First-principles data

| Crystal | Case | Theory | Remark | Result |
|---|---|---|---|---|
| free-standing (001) slab of polar orthorhombic (Pca21) Hf₀.₅Zr₀.₅O₂ with 6 cation layers | polarization along the c axis, alternating Hf/Zr layers, per 26 Å² surface cell: 1 adsorbed H₂O per side, 1 H⁺ moved from the positive to the negative side | HSE06 on r2SCAN+rVV10 geometries | not checked against measurements; sensitive to the arrangement of H | vacuum level offset ΔE_vac (positive polar face minus negative polar face) 1.13 eV |
| free-standing (011) slab of polar orthorhombic (Pca21) HfO₂ with 4 cation layers | polarization along c, 1 OH⁻ adsorbed on the positive surface and 1 H⁺ on the negative surface per 37 Å² cell | r2SCAN+rVV10 | not checked against measurements; sensitive to the arrangement of H | vacuum level offset ΔE_vac (positive polar face minus negative polar face) 1.16 eV; shift in bulk-based ionization potential from the bare-slab value (averaged over both surfaces) 0.15 eV |
| a free-standing (001) film of 6 cation layers cut from polar orthorhombic (Pca21) ZrO2 | polar axis c, with 3 H2O taken up on each face per 27 Å² cell, faces named by its polarization as cut | r2SCAN+rVV10 | not checked against measurements; the film left that phase as it relaxed, and what it became depends on the search; some molecules are loosely bound and turn easily; sensitive to the arrangement of H | vacuum level offset ΔE_vac (positive polar face minus negative polar face) 0.84 eV |